Calculated properties

Au2InSn (space group Pm)
functional: DFT (PBEsol)
polycrystalline Poisson's ratio ν (Hill average): 0.404
polycrystalline longitudinal sound velocity: 2.939 km s⁻¹
speed of sound (shear waves, polycrystal): 1.180 km s⁻¹
Debye temperature derived from elastic moduli: 144.4 K

Ge1 V6 W1 (space group No. 200)
functional: hybrid DFT (HSE06)
polycrystalline Poisson's ratio ν (Hill average): 0.319
polycrystalline longitudinal sound velocity: 6.254 km s⁻¹
speed of sound (shear waves, polycrystal): 3.225 km s⁻¹
Debye temperature derived from elastic moduli: 451.2 K

FeMoAl (space group P-3m1)
functional: DFT (PBEsol)
remark: not the ground state
polycrystalline Poisson's ratio ν (Hill average): 0.346
polycrystalline longitudinal sound velocity: 6.218 km s⁻¹
speed of sound (shear waves, polycrystal): 3.013 km s⁻¹
Debye temperature derived from elastic moduli: 424.7 K

Cu5 Sr1 (space group No. 216)
functional: DFT (PBEsol)
polycrystalline Poisson's ratio ν (Hill average): 0.409
polycrystalline longitudinal sound velocity: 3.959 km s⁻¹
speed of sound (shear waves, polycrystal): 1.555 km s⁻¹
Debye temperature derived from elastic moduli: 213.3 K